DFT results

## monoclinic ordered EuS0.25Te0.75 [C2/m]
MACE-MPA-0 (machine-learned potential) results
shear modulus (VRH average): 26.04 GPa
Hill-averaged Young's modulus: 64.45 GPa
Poisson's ratio (Voigt–Reuss–Hill average): 0.238
polycrystalline P-wave velocity: 3.392 km/s
transverse wave speed c_T in a polycrystalline solid: 1.990 km/s
elastic-constant Debye temperature T_D: 206.3 K

## rhombohedral HgCaSe2 [R-3m]
DFT-PBEsol results
electron effective mass: 0.09 m_e

## Ba4CaTe5 [I4/mmm], +0.8% biaxial strain in the (110) plane
PBE0 results
theoretical band gap: 2.9 eV

## Ag4Co [I4/m]
hybrid DFT (HSE06) results
volume: 17 Å3/atom

## trigonal Sn3As2S6 [P-3]
DFT-PBEsol results
formation enthalpy: -0.3 eV per atom

## InGaSb2 [P-4m2], +5.4% shear strain between [110] and [001]
PET-MAD-S 1.6 (machine-learned potential) results
lowest zone-center optical phonon frequency (negative if imaginary): 38.09 cm-1

## tetragonal HfBaN2 [P4/nmm]
PET-MAD-S 1.6 (machine-learned potential) results
formation enthalpy: -1.6 eV per atom

## tetragonal Fe2TaZr [P4/mmm]
DFT-PBEsol results
remark: without LO-TO splitting
highest-frequency Γ mode without LO–TO splitting: 235 cm-1